When the elementary step CH3CH2CH2* → CH3CHCH2* + H* at the Al/Ir-terminated (110) surface of IrAl is calculated with harmonic transition-state theory on RPBE//rev-vdW-DF2, the log10 of the forward rate constant in s⁻¹ (200 °C) is 7.0, the log10 of the forward rate constant in s⁻¹ (300 °C) is 8.0, the log10 of the forward rate constant in s⁻¹ (400 °C) is 8.8 and the log10 of the backward rate constant in s⁻¹ (300 °C, per site at unit coverages) is 2.7.

When a Fe substitutional on B in c-boron nitride is calculated with r2SCAN with HSE06 band edges (remark: a charge may not be stable; this method missed its lab check), the lowest stable charge is -2 e.